Task: estimate the PBE0+SOC result for Pb$_{\mathrm{Sn}}$ in monoclinic SnCdCu$_{2}$S$_{2}$Se$_{2}$ in C2, #5 (1 of 4 replaced).
Answer: theoretical highest occupied to lowest unoccupied eigenvalue gap 1.351 eV

Task: estimate the M05 result for Bi substituting for P in Ag3PS4 in Pmn21 (1 in 4).
Answer: theoretical highest occupied to lowest unoccupied eigenvalue gap 1.943 eV

Task: estimate the HSE06 result for neutral Mn$_{\mathrm{At}}$ in monoclinic MnAt$_{2}$ in C2/m, #12 (supercell size: 36 atoms).
Answer: theoretical highest occupied to lowest unoccupied eigenvalue gap 0.299 eV, net magnetic moment of the simulation cell (spin only) 4 μB and highest spin moment of any atom 4.710 μB

Task: estimate the r²SCAN+SOC result for Ge substituting for As (site 3 of 4) in In3GaP2As2 in R3m (1 in 12).
Answer: theoretical highest occupied to lowest unoccupied eigenvalue gap 0.000 eV

Task: estimate the PBEsol result for neutral Si$_{\mathrm{i}}$ in rhombohedral NiRuTa$_{2}$Si$_{2}$ in R3m, #160 (supercell size: 24 atoms) (remark: doubtful: a label or description may not fit the structure that was computed).
Answer: theoretical highest occupied to lowest unoccupied eigenvalue gap 0.000 eV

Task: estimate the r²SCAN+rVV10 result for trigonal SnGe$_{12}$Si$_{3}$ in P3m1, #156.
Answer: theoretical highest occupied to lowest unoccupied eigenvalue gap 0.000 eV

Task: estimate the LDA result for Cs6Na3Ir3OCl17 in P1.
Answer: theoretical highest occupied to lowest unoccupied eigenvalue gap 0.037 eV

Q: What does BEEF-vdW give for 4H-germanium (remark: doubtful: the k-points may have missed a band edge, or a crossing of bands)?
A: The theoretical highest occupied to lowest unoccupied eigenvalue gap is 0.070 eV.